When a fluorine-on-oxygen antisite defect (FO) in Hg<sub>2</sub>(AsO<sub>4</sub>)F in C2/c (8f (0.09, 0.06, 0.14)) is calculated with hybrid DFT (HSE06), the (+/0) donor level above the valence band is 2.18 eV and the (+/0) donor level below the conduction band is 0.03 eV.

When AgNi(SO<sub>4</sub>)<sub>2</sub> in P-1 is calculated with DFT (r2SCAN), the on-site magnetic moment m_Ag is -0.46 μ_B and the on-site magnetic moment m_Ni is 1.64 μ_B.